{"compound": "a-In-Ga-O (cation ratio In:Ga = 2:1)", "system": "O atom (bonded to 3 In and 1 Ga at 2.03 to 2.28 Å), defect-free, melt-quenched sample 3", "method": "HSE06 on r2SCAN geometries", "remark": "such values missed their lab check; a learned potential made the glass", "NQCC C_Q for ¹⁷O [MHz]": -1.93}
{"compound": "protonolysis reaction RhCl3(g) + H2O2(g) → Rh(OOH)Cl2(g) + HCl(g)", "method": "transition-state theory with Eckart tunneling on CCSD(T)//ωB97X-D3(BJ)", "remark": "the same calculation in ωB97M-V missed its lab check on rates; a ground state's spin is unsure; overstated, as the saddle lies below the reactants; its basis overbinds saddles with such heavy atoms, so the barrier is probably too low", "decadic logarithm of the reaction rate constant in cm³ per molecule per second at 100 °C in the high-pressure limit": -10.0, "decadic logarithm of the reaction rate constant in cm³ per molecule per second at 200 °C in the high-pressure limit": -10.9, "decadic logarithm of the reaction rate constant in cm³ per molecule per second at 300 °C in the high-pressure limit": -11.5, "decadic logarithm of the reaction rate constant in cm³ per molecule per second at 400 °C in the high-pressure limit": -11.9}
{"compound": "amorphous Ga2O3 (a-Ga2O3)", "system": "O atom (bonded to 3 Ga; 2.83 Å from the defect) at an O vacancy holding one H (charge -1; as H on metal; the missing O was bonded to 3 Ga; nearest metals Ga at 2.0 Å, Ga at 2.0 Å, Ga at 2.6 Å, Ga at 2.7 Å and Ga at 3.0 Å)", "method": "r²SCAN", "remark": "such values missed their lab check; a learned potential made the glass; metals trap two of the electrons", "NQCC C_Q for ¹⁷O [MHz]": 5.04, "quadrupolar asymmetry": 0.21}
{"compound": "gaseous Ir(O)H", "system": "name: hydridooxoiridium", "method": "binary-encounter-Bethe (BEB) theory on G0W0 levels//ωB97X-D3(BJ)", "remark": "not checked against measurements", "electron-impact TICS at 10 eV [Å²]": 0.156, "electron-impact TICS at 12 eV [Å²]": 0.779, "electron-impact TICS at 15 eV [Å²]": 1.87, "electron-impact TICS at 20 eV [Å²]": 3.85, "electron-impact TICS at 30 eV [Å²]": 6.31, "electron-impact TICS at 50 eV [Å²]": 8.22}
{"compound": "bilayer of PtSSe (Se-Pt-S from the bottom) on PtSSe (S-Pt-Se from the bottom) with its upper layer shifted 5/6 of the cell's long diagonal from AbC CaB stacking", "system": "lateral sites named A, B, C from below, anions in upper case, cations in lower case, AbC AbC at 1/3", "method": "r2SCAN+rVV10", "remark": "not checked against measurements", "stacking energy relative to AbC AbC [meV per unit cell]": 48.24, "interlayer gap Δz between the interfacial atomic planes [Å]": 3.568}
{"compound": "reaction Ni(tmeda)Cl* → Ni(tmeda)* + Cl* on Ni/Si-terminated NiSi(010) (axes b < a < c)", "system": "tmeda: tetramethylethylenediamine", "method": "r2SCAN+rVV10//rev-vdW-DF2", "remark": "the same calculation in rev-vdW-DF2 missed its lab check; only an estimate, as no saddle converged", "activation energy from the adsorbed reactant [eV]": 0.31}
{"compound": "amorphous oxide with a metal composition of In:Ga:Zn = 2:3:1", "system": "O atom (bonded to 2 Ga and 1 Zn; 1.70 Å from the defect) at interstitial H (charge +1; as a hydroxyl; nearest metals Ga at 2.6 Å, Ga at 2.6 Å, In at 2.7 Å, Zn at 2.8 Å and Ga at 2.8 Å)", "method": "r²SCAN", "remark": "not checked against measurements; a learned potential made the glass; includes a lasting rearrangement of the glass; without the cell's charged background, about 0.2 eV higher per unit of positive charge; with the core hole its sign may differ", "initial-state oxygen 1s core-electron binding energy minus its mean value in the film without defects [eV]": 0.15, "O 1s binding energy shift in the initial-state approximation, relative to the same atom without the defect [eV]": 0.38}
{"compound": "bare TiN(100) surface", "system": "one impact of a neutral 35 eV Ar atom, incident along the normal, aimed at a point 0.1 Å from the middle of the widest gap between the top atoms, trajectory axis 1.40 Å from a surface-top N and 1.58 Å from another surface-top N, slab temperature 0 K, at maximum force on the projectile", "method": "r2SCAN+rVV10 on r2SCAN geometries", "remark": "not checked against measurements; one trajectory, not a mean", "potential energy U, with U = 0 for the slab at rest and the projectile infinitely far away [eV]": 16.58}
{"compound": "Si3N4 (amorphous, with F and NH, rearranged)", "system": "one impact of a neutral 35 eV Ar atom, impinging along the normal, aimed 0.1 Å from the highest Si, with the line 0.69 Å from an F atom 0.6 Å over the top and 0.10 Å from an Si atom 0.8 Å under the top, surface at 0 K", "method": "r2SCAN molecular dynamics", "remark": "not checked against measurements; a longer run might end differently; one trajectory, not a mean; a learned potential made the glass", "number of unrestored bonds in the slab between the remaining atoms, after relaxing": 4, "number of bonds formed anew between the slab's remaining atoms, relaxed structure": 5}
{"compound": "monoclinic HfO2", "space_group": "P2_1/c, monoclinic", "system": "(Ca_Hf–F_i) defect complex, spin magnetic moments of 1 and 0 μB in charge states -2 and -3, respectively, metastable in charge state -3", "method": "HISS", "remark": "one charge is never the lowest (negative U); the host also self-traps holes; from an extrapolated curve; such barriers missed their lab check, and real ones can be far lower", "classical hole-capture energy barrier from the crossing of the configuration-coordinate curves, initial charge -3 [eV]": 0.33}
{"compound": "adsorbate-free GaSb(110)", "system": "reaction As2(g) → As2* (adsorption of a growth species), periodic surface cell, 1.58 nm²", "method": "rev-vdW-DF2//r2SCAN+rVV10", "remark": "not checked against measurements; includes a rearrangement of the surface", "adsorption energy Ead (more negative means stronger binding) [eV]": -1.41}
{"compound": "gas-phase oxidative addition TaHCp2 + NH3 → TaH2(NH2)Cp2", "method": "transition-state theory with Eckart tunneling on r2SCAN-D4//ωB97X-D3(BJ)", "remark": "the same calculation in ωB97M-V missed its lab check on rates; needs a change of spin, so may be far slower; another path, which needs no crossing of spins, may set the rate; may be far slower at low pressure; strong spin-orbit coupling is left out", "log10 of the singlet-channel high-pressure limiting rate coefficient in cm³ molecule⁻¹ s⁻¹ at 100 °C": -16.7, "log10 of the singlet-channel high-pressure limiting rate coefficient in cm³ molecule⁻¹ s⁻¹ at 200 °C": -16.2, "log10 of the singlet-channel high-pressure limiting rate coefficient in cm³ molecule⁻¹ s⁻¹ at 300 °C": -15.7, "log10 of the singlet-channel high-pressure limiting rate coefficient in cm³ molecule⁻¹ s⁻¹ at 400 °C": -15.4}
{"compound": "rutile SnO2", "space_group": "P4_2/mnm, tetragonal", "system": "point defect Cd_Sn, spin-polarized, total moment 1 μB at charge state -1 and 0 μB at charge state -2", "method": "DD-r2SCAN", "(2-/1-) thermodynamic transition level above the valence band edge [eV]": 1.72, "(2-/1-) thermodynamic transition level below the conduction band edge [eV]": 2.26}
{"compound": "Mg at the Σ13 symmetric tilt grain boundary of fcc Cu with boundary plane (431) and tilt axis [-111]", "system": "areal solute density 1/0.98 nm⁻²", "method": "r²SCAN", "remark": "this method missed its lab check", "segregation energy at the most stable site, relative to a substitutional site in bulk Cu (negative = favorable segregation) [eV]": -0.76}
{"compound": "α-cristobalite SiO2(101) slab bearing 4.9 single silanols (≡Si-OH) per square nanometer of surface", "system": "band of the umbrella of CH3 bonded to N (4 modes per cell) at the reacting site after the step O-SiMe3* + SiH(NMe2)3 → O-SiH(NMe2)2* + SiMe3(NMe2) (earlier: SiMe3(NMe2) binds at O-H and loses NMe2 as HNMe2), supercell cross-section 1.6 nm²", "method": "r2SCAN+rVV10", "remark": "not checked against measurements; the product may have lower forms", "per-cell infrared absorption intensity for light polarized normal to the surface [km/mol]": 0.4}
{"compound": "GaAs", "space_group": "F-43m, cubic", "system": "Sn substituting for Ga at the Ga-core 60° perfect dislocation, Burgers vector 1/2⟨110⟩, line along ⟨110⟩, glide plane (111), core structure: glide set, with a 5/7 ring and a single period, one defect per 16.0 Å of line", "method": "HSE06 on r2SCAN geometries", "remark": "not checked against measurements; includes the potential of a charged line, which depends on the cell", "(+1/0) transition level above the bulk valence band maximum for the defect at the dislocation core [eV]": 0.55, "(0/-1) transition level above the bulk valence band maximum for the defect at the dislocation core [eV]": 0.58}
{"compound": "epitaxial Al0.25Ga0.75N on GaN(0001) with no misfit strain relaxation", "system": "N atom (bonded to 4 Ga at 1.91 to 1.97 Å; 2.4 Å from the defect's centre; 0.9 Å into the Al0.25Ga0.75N from the interface at the Ga face (0001) of GaN) at interstitial H (charge -1; 2.3 Å into the Al0.25Ga0.75N from the interface at the Ga face (0001) of GaN) in a stack", "method": "HSE06 ΔSCF", "remark": "atoms' shifts narrowly missed their lab check; one small model of the interface; the alloy is an ordered stand-in; includes this model's interface dipole", "ΔBE(N 1s) vs. the interior average of defect-free GaN [eV]": -0.73}
{"compound": "amorphous InGaZnO4 of low density (5.53 g/cm³)", "system": "Zn atom (bonded to 4 O; 3.42 Å from the defect) at an O vacancy with one H 4.3 Å away (charge +1; as H on metal; the missing O was bonded to 3 Ga and 1 Zn; the metals nearest to the vacant site are Ga at 2.1 Å, Zn at 2.2 Å, Ga at 2.4 Å, Ga at 2.5 Å and Ga at 3.1 Å)", "method": "r²SCAN", "remark": "such values missed their lab check; a learned potential made the glass; the structure isn't a minimum in HSE06", "nuclear quadrupole coupling constant C_Q of ⁶⁷Zn [MHz]": -26.5, "quadrupolar asymmetry": 0.67}
{"compound": "N in place of O at the 180° domain wall on (010) in polar orthorhombic (Pca21) Hf0.5Zr0.5O2", "system": "with the tetragonal pattern kept and the polar layers in register, cations ordered in planes that alternate along c, at -1% biaxial strain across the polar axis, charge -1, defect at (0.25, 0.75, 0.25) of the non-polar parent's cell, 3-fold O site, one defect per 53 Å² of wall", "method": "HSE06 on r2SCAN+rVV10 geometries", "remark": "not checked against measurements; the wall slides freely from some places; the wall is held partway through a step, so it depends on the defects' spacing; uncorrected for its images' field, which can attract the wall", "defect–domain-wall binding energy (positive = attractive) [eV]": 0.370}
{"compound": "amorphous oxide with a metal composition of In:Ga:Zn = 5:1:3", "system": "Zn atom (bonded to 4 O at 1.84 to 2.05 Å), defect-free, melt-quenched sample 6", "method": "HSE06 on r2SCAN geometries", "remark": "such values missed their lab check; a learned potential made the glass", "nuclear quadrupole coupling constant C_Q of ⁶⁷Zn [MHz]": -27.3}
{"compound": "heavily doped AlSb (F-43m) with 3.12% substitution of Sb by O ([O] = 5.4×10²⁰ cm⁻³)", "system": "neutral dopant superlattice, lattice fixed at the undoped r2SCAN+rVV10 value, 3m site, without SOC", "method": "TASK on r2SCAN geometries", "remark": "not checked against measurements", "height of the L valley above the bottom of the conduction band in the pure host [eV]": 0.373, "doping-induced shift of the L valley relative to the conduction band edge [eV]": 0.056, "Γ-valley energy relative to the conduction band minimum in the undoped host [eV]": 0.956}
{"compound": "subsurface N_i in NbSi2(10-12) (Si termination)", "system": "1.0 nitrogen atoms per nm², in the most stable of the sites lying 2.15 to 4.3 Å under the surface", "method": "r2SCAN+rVV10 on rescaled rev-vdW-DF2 geometries", "remark": "the same calculation in rev-vdW-DF2 missed its lab check on pure metals", "reaction energy ΔE for NH3(g) → absorbed N + 3/2 H2(g) (ΔE < 0 exothermic) [eV]": 2.16, "energy relative to adsorbed N [eV]": 2.48}
{"compound": "w-AlN", "system": "(Mg_Al–Ti_Al) defect complex, charge -1, spin 1/2, about Cs symmetry, nucleus: Al with 4 N at 1.85 to 1.90 Å, 3.18 Å from the atom with the most spin, mean of 2 alike", "method": "HSE06", "remark": "the isotropic part lacks core polarization", "smallest-magnitude principal component of A(²⁷Al) [MHz]": 10.1, "intermediate-magnitude principal value of the ²⁷Al hyperfine tensor [MHz]": 10.9, "principal ²⁷Al hyperfine coupling of largest magnitude [MHz]": 13.4}
{"compound": "amorphous In2O3 (a-In2O3)", "system": "O atom (bonded to 3 In; 3.68 Å from the defect) at interstitial H (charge -1; as a hydroxyl; nearest metals In at 2.5 Å, In at 2.7 Å, In at 2.9 Å, In at 2.9 Å and In at 3.1 Å)", "method": "r²SCAN", "remark": "such values missed their lab check; a learned potential made the glass; the structure isn't a minimum in HSE06; it may ionize in a larger cell; metals trap two of the electrons, and in HSE06 such forms are almost never as stable as charge +1", "NQCC C_Q for ¹⁷O [MHz]": 5.55, "quadrupolar asymmetry": 0.22}
{"compound": "interface-adjacent O interstitial in the Al2O3/GaN(0001) heterostructure", "system": "0.0 Å into the GaN from interface 2, the N face, (000-1), of GaN against Al2O3, bonded to 3 Ga at charge +2, bonded to 3 Al at charge -2, Fermi level at the VBM of GaN, against O2 molecules", "method": "HISS", "remark": "one site in one model; not checked against measurements", "defect formation energy in charge state 0 [eV]": 0.50}
{"compound": "wurtzite ZnO", "system": "(Al_Zn–Cu_Zn) defect complex, charge +1, Cs symmetry, local vibrational mode: the highest of 7, mainly a stretch of O-Al", "method": "r²SCAN", "modal KE fraction (O neighbour, 1.77 Å from defect Al)": 0.56, "KE(defect Al)/KE(mode)": 0.37, "polar angle θ of the displacement relative to c (defect Al) [degrees]": 0}
{"compound": "thermal ALD of CuAl2 on Al-terminated θ-CuAl2(001) from [CuCl]3, then Al(CH3)2Cl, then H2", "system": "doses: 10 Pa for 2 s then 100 Pa for 10 s then 100 Pa for 10 s, with 5 s purges", "method": "a mean-field microkinetic model on rev-vdW-DF2 (worse than guessing on published processes)", "remark": "this model missed its lab check; growth may be false or begin too cold, as the functionals may put it too far downhill; growth from the precursor alone may be false; saturation is unsure, as dense layers rebuild the surface; self-limited growth, off the film's composition, with solid C favoured", "net Al GPC at 400 °C [atoms/nm²]": 1.6}
{"compound": "a-In-Ga-O (cation ratio In:Ga = 1:1)", "system": "O atom (bonded to 1 In and 2 Ga; 2.73 Å from the defect) at an O vacancy (charge 0; the missing O was bonded to 3 In and 1 Ga; nearest metals In at 1.7 Å, Ga at 1.8 Å, In at 2.2 Å, In at 2.6 Å and Ga at 3.0 Å)", "method": "r²SCAN", "remark": "such values missed their lab check; a learned potential made the glass", "NQCC C_Q for ¹⁷O [MHz]": 5.84, "quadrupolar asymmetry": 0.53}
{"compound": "substitutional F on the O site in amorphous Ga-Zn-O (Ga:Zn = 2:1)", "system": "O site, pre-defect bonds 1.84/1.88 Å to Ga and 1.96 Å to Zn, EF = EC, vs. ½F2 and ½O2", "method": "DD-PBE0", "remark": "a learned potential made the glass; not checked against measurements; one site in one model", "formation energy in charge state -1 [eV]": 0.02}
{"compound": "zinc-blende InP", "system": "(Mg_In–Se_P) defect complex, charge 0, atom: Se with 1 Mg at 2.63 Å and 3 In at 2.70 Å, part of the defect", "method": "HSE06 ΔSCF on r2SCAN geometries", "remark": "such values missed their lab check, which had only other elements; one k-point can split like atoms by about 0.3 eV", "Se 3d core-level binding energy shift relative to substitutional Se on the P site in charge state +1 [eV]": -0.36}
{"compound": "the product complex of the gas-phase ligand exchange Ni(dmap)2 + AlH3 → NiH(dmap) + AlH2(dmap)", "system": "singlet; dmap: 1-dimethylamino-2-propoxide", "method": "ωB97X-D3(BJ)", "remark": "spin-contaminated", "Al-O internuclear distance for the bond formed in going from reactants to products [Å]": 1.77, "aluminum-oxygen bond order from Mayer analysis for the bond that the reaction forms": 1.34}
{"compound": "h-BN", "space_group": "P63/mmc", "system": "C on N's site next to C on N's site, at the measured lattice, charge -1, spin 1/2, about C2v symmetry, nucleus: N with 3 B at 1.41 to 1.45 Å, 2.58 Å from the atom with the most spin", "method": "r2SCAN on HSE06 geometries", "remark": "in a test radical the isotropic part was over 25% off the all-electron value", "a_iso(¹⁴N) [MHz]": -0.83, "axial part b of the ¹⁴N hyperfine interaction (A∥ = a_iso + 2b) [MHz]": -0.27}